Simulation summary

[r2SCAN+rVV10] bare Ta(110) facet, reaction Ti(NMe2)4 → Ti(NMe2)3* + NMe2* (dissociative adsorption), 1.23 nm² cell: Bader charge of the reacting Ta atom at the transition state = 0.10 e, Bader charge of the reacting Ti atom at the transition state = 1.65 e, Bader charge of the reacting N atom at the transition state = -1.27 e